Sn2GeS2Se3Te, freestanding sheet | PBE+D3(BJ) (remark: doubtful) | work function: 5.35 eV
WMoGe2Si2 (Cmmm), antimony replacing germanium, 1 of 12 replaced | PBE | substitution energy: 1.52 eV
Ni2GeSi (Pmc21) | PET-OMat-S (machine-learned potential) | volume: 12.9 Å³ per atom
trigonal Te (P3121), (0001) facet, 6.0 Å slab | r2SCAN | computed band gap: 0.31 eV; vs lab value: bulk Te (P3121): band gap = 0.33 eV (0 K)